formula & case & functional & remark & result \\
\hline
gas-phase reaction CHCCHCHCCH → CHCCHCHCC + H & - & a collision-limit estimate on r²SCAN-D4//PBE0-D3(BJ) with Lindemann falloff & not checked against measurements & log10 of an upper bound on the rate constant in s⁻¹ (300 °C, in 100 Pa of N2) -29.1 \\
wurtzite GaN with Zn on 16.7% of the cation sites and Hf on 16.7% of the cation sites & stress-free, one quasi-random Ga32Zn8Hf8N48 cell & r²SCAN+rVV10 & - & mean Bader charge of Ga 1.65 e; mean Bader charge of Zn 1.11 e; mean Bader charge of Hf 2.33 e; mean Bader charge of N -1.68 e \\